With r2SCAN meta-GGA, we obtain for DyVO4 (dysprosium vanadate) (Cmc21, no. 36) a formation energy of -3.14 eV atom⁻¹. With r2SCAN meta-GGA, we obtain for NaPb3PmO5 (P21/m, no. 11) a formation energy of -1.88 eV atom⁻¹. Calculations on WN2 (tungsten dinitride) (P21/c, no. 14) (no spin) with r2SCAN meta-GGA yield a formation energy of -0.34 eV atom⁻¹. Calculations on Co2Hf2NbN5 (C2/m, no. 12) with r2SCAN meta-GGA yield a formation energy of -1.08 eV atom⁻¹.